Simulation summary

Bi$_{2}$Sr$_{4}$O$_{9}$ (space group P2$_{1}$/c), nitrogen at the oxygen position, position 4e, fractional coordinates 0.23, 0.54, 0.47, with the crystal's decomposition phases as atomic reservoirs; r2SCAN with HSE06 band edges; formation energy ΔE$_{f}$ with the Fermi level at the center of the bandgap 2.50 eV